Calculations on the (100) Rb2Pb2Te3 surface (space group I2_13, no. 199) with r2SCAN+rVV10 yield a ΔE_ads(H2O) with the XC functional of this run of -0.73 eV.
Calculations on the (0001) SrNi4O8 surface (space group R-3m, no. 166) with r²SCAN yield a ΔE_ads(H2O) with the XC functional of this run of -1.45 eV.
Calculations on the (001) surface of MgHg2CdSe4 (space group I-42m) with r2SCAN+rVV10 yield a ΔE_ads(H2O) with the XC functional of this run of -0.51 eV.